Nb4Ru in R-3m by rev-vdW-DF2 → density of states within about 0.4 eV of the Fermi energy 0.695 states/eV per atom
insizwaite (platinum dibismuthide) by LAK → density of states within about 0.4 eV of the Fermi energy 0.398 states/eV per atom
MnCo5Pt2 in I4/mmm by HSE06 → density of states within about 0.4 eV of the Fermi energy 0.279 states/eV per atom, spin polarisation of the electronic states near the Fermi level -37.21 %, maximum local spin moment 4.076 μ_B
CoV in Pm-3m by WC → density of states within about 0.4 eV of the Fermi energy 1.185 states/eV per atom, spin polarisation of the electronic states near the Fermi level 50.75 %, maximum local spin moment 1.228 μ_B